DFT results

Crystal	Symmetry	Method	Result
Sb(SO4)F	P-1	r²SCAN+rVV10, calibrated	isomer shift of ¹²¹Sb -8.21 mm/s
Sm3Ga5SnO14	P3	DFT (r2SCAN)	formation energy -2.6 eV per atom